The O interstitial in wurtzite AlN (space group P6_3mc) (charge state 0, Cs symmetry) was studied in RPBE at r2SCAN's lattice, where its d(O–N) at the defect equals 1.479 Å. A complex of the O interstitial and a missing Si atom in β-Si3N4 (space group P6_3/m) (charge state -3, Cs symmetry) was studied in PBEsol at r2SCAN's lattice (remark: the defect has a further local mode, which wasn't calculated), where its d(O–N) at the defect equals 1.345 Å.